r²SCAN gives AuGa$_{3}$Zr$_{4}$ (space group No. 25) a 4d orbital population per Zr atom (occupied states) of 3.0, a centre of gravity of the occupied Zr 4d states with respect to the Fermi energy of -1.65 eV, a 5d orbital population per Au atom (occupied states) of 9.4, a centre of gravity of the occupied Au 5d states with respect to the Fermi energy of -5.52 eV, a 4s orbital population per Ga atom (occupied states) of 1.1 and a centre of gravity of the occupied Ga 4s states with respect to the Fermi energy of -6.60 eV.
r²SCAN+U predicts that MnO$_{9}$Sn$_{2}$Sr$_{3}$ (space group No. 164) has a 2p orbital population per O atom (occupied states) of 5.2 and an occupied O 2p band centre relative to the VBM of -2.12 eV.
r²SCAN gives BaIn(AsO4)2 (space group C2/m) a 4s orbital population per As atom (occupied states) of 0.5, a centre of gravity of the occupied As 4s states with respect to the Fermi energy of -7.77 eV, a 4p orbital population per As atom (occupied states) of 1.2, a centre of gravity of the occupied As 4p states with respect to the Fermi energy of -4.09 eV, a 2p orbital population per O atom (occupied states) of 4.9 and a centre of gravity of the occupied O 2p states with respect to the Fermi energy of -1.93 eV.
r²SCAN gives Ca$_{2}$Ga$_{3}$GeRh$_{4}$ (space group No. 115) a 4d orbital population per Rh atom (occupied states) of 8.5, a centre of gravity of the occupied Rh 4d states with respect to the Fermi energy of -2.47 eV, a 4s orbital population per Ga atom (occupied states) of 1.3, a centre of gravity of the occupied Ga 4s states with respect to the Fermi energy of -6.85 eV, a 4p orbital population per Ga atom (occupied states) of 2.2 and a centre of gravity of the occupied Ga 4p states with respect to the Fermi energy of -3.00 eV.
r²SCAN+U predicts that CuMnO$_{8}$Pu$_{2}$ (space group No. 65) has a 3d orbital population per Cu atom (occupied states) of 9.1, an occupied Cu 3d band centre relative to the VBM of -2.42 eV, a 3d orbital population per Mn atom (occupied states) of 4.8, an occupied Mn 3d band centre relative to the VBM of -4.49 eV, a 6d orbital population per Pu atom (occupied states) of 1.4 and an occupied Pu 6d band centre relative to the VBM of -4.00 eV.
r²SCAN predicts that Cl$_{9}$CuNb$_{3}$Rb (space group No. 2) has a 3p orbital population per Cl atom (occupied states) of 5.4 and an occupied Cl 3p band centre relative to the VBM of -4.49 eV.
r²SCAN predicts that F$_{6}$PdTi (space group No. 148) has a 4d orbital population per Pd atom (occupied states) of 8.2, an occupied Pd 4d band centre relative to the VBM of -1.32 eV, a 3d orbital population per Ti atom (occupied states) of 1.7, an occupied Ti 3d band centre relative to the VBM of -4.60 eV, a 2p orbital population per F atom (occupied states) of 5.5 and an occupied F 2p band centre relative to the VBM of -3.54 eV.
r²SCAN gives Cu$_{2}$La$_{2}$Ni$_{15}$ (space group No. 166) a 3d orbital population per Cu atom (occupied states) of 9.7 and a centre of gravity of the occupied Cu 3d states with respect to the Fermi energy of -2.96 eV.